C$_{9}$H$_{11}$BO$_{4}$ (space group P-1) by r²SCAN+rVV10 shifted to the HSE06 gap → principal index of refraction at λ = 589 nm with vibration direction 52° from c 1.53, index of refraction at 589 nm along a principal axis tilted 45° from a 1.86, index of refraction at 28° to the b-axis for a wavelength of 589 nm 1.93
Br$_{2}$ClRb$_{3}$ (space group P-3m1) by r²SCAN+rVV10 shifted to the HSE06 gap → n$_{⊥c}$ (λ = 589 nm) 1.60, refractive index n in the crystallographic c direction at λ = 589 nm 1.61
F$_{6}$Tl$_{2}$V (space group C2/m) by r²SCAN+U shifted to the HSE06 gap → principal index of refraction at λ = 589 nm with vibration direction 14° from c 1.79, refractive index for 589 nm light polarised parallel to the b-axis 1.81, index of refraction at 589 nm along a principal axis tilted 14° from a 1.84
BCd$_{2}$FO$_{3}$ (space group Pnma) by r²SCAN shifted to the HSE06 gap → a-axis refractive index at 589 nm 1.80, refractive index for 589 nm light polarised parallel to the b-axis 1.74, refractive index n in the crystallographic c direction at λ = 589 nm 1.79
BLiO$_{3}$Rb$_{2}$ (space group C2) by r²SCAN shifted to the HSE06 gap → index of refraction at 589 nm along a principal axis tilted 42° from a 1.61, refractive index for 589 nm light polarised parallel to the b-axis 1.63, principal index of refraction at λ = 589 nm with vibration direction 30° from c 1.64
Br$_{2}$F$_{2}$Nb (space group Immm) by r²SCAN+rVV10 shifted to the HSE06 gap → a-axis refractive index at 589 nm 2.62, refractive index for 589 nm light polarised parallel to the b-axis 1.88, refractive index n in the crystallographic c direction at λ = 589 nm 2.12
O$_{7}$Pu$_{2}$Rb$_{2}$Sr (space group I4/mmm) by r²SCAN shifted to the HSE06 gap → n$_{⊥c}$ (λ = 589 nm) 2.13, refractive index n in the crystallographic c direction at λ = 589 nm 2.14
Li$_{3}$Te$_{4}$U (space group P2/c) by r²SCAN+rVV10 shifted to the HSE06 gap → principal index of refraction at λ = 589 nm with vibration direction 30° from c 2.68, refractive index for 589 nm light polarised parallel to the b-axis 2.64, index of refraction at 589 nm along a principal axis tilted 10° from a 2.89
Ge$_{2}$S$_{14}$Y$_{6}$Zn (space group P3) by r²SCAN shifted to the HSE06 gap → n$_{⊥c}$ (λ = 589 nm) 2.69, refractive index n in the crystallographic c direction at λ = 589 nm 2.73
Sr3Fe3TaSi2O14 (space group P321) by r²SCAN+U shifted to the HSE06 gap → n$_{⊥c}$ (λ = 589 nm) 1.87, refractive index n in the crystallographic c direction at λ = 589 nm 1.93
Li3At2Cl (space group Imm2) by r²SCAN+rVV10 shifted to the HSE06 gap → a-axis refractive index at 589 nm 1.91, refractive index for 589 nm light polarised parallel to the b-axis 1.92, refractive index n in the crystallographic c direction at λ = 589 nm 1.92
Li4CoPoO6 (space group C2) by r²SCAN+U shifted to the HSE06 gap → principal index of refraction at λ = 589 nm with vibration direction 31° from c 2.08, index of refraction at 589 nm along a principal axis tilted 11° from a 2.23, refractive index for 589 nm light polarised parallel to the b-axis 2.27
NiGa2Se4 (space group P-3m1) by r²SCAN+rVV10 shifted to the HSE06 gap → n$_{⊥c}$ (λ = 589 nm) 3.65, refractive index n in the crystallographic c direction at λ = 589 nm 3.25
Mg$_{3}$O$_{14}$P$_{2}$Pb$_{3}$Te (space group P321) by r²SCAN shifted to the HSE06 gap → n$_{⊥c}$ (λ = 589 nm) 1.89, refractive index n in the crystallographic c direction at λ = 589 nm 1.87
CdGaSSb (space group R3m) by r²SCAN+rVV10 shifted to the HSE06 gap → n$_{⊥c}$ (λ = 589 nm) 3.41, refractive index n in the crystallographic c direction at λ = 589 nm 3.21
O$_{5}$PdSrY$_{2}$ (space group P4/mbm) by r²SCAN shifted to the HSE06 gap → n$_{⊥c}$ (λ = 589 nm) 2.12, refractive index n in the crystallographic c direction at λ = 589 nm 2.20